When MgSnCdZnO₄ (space group Pmmm) is calculated with MACE-MPA-0 (machine-learned potential) (remark: doubtful: the cell and its end members may not have kept one structure), the energy of mixing from Mg2CdZnO4 and Sn2CdZnO4 in the P4/mmm structure is 51.27 meV/atom.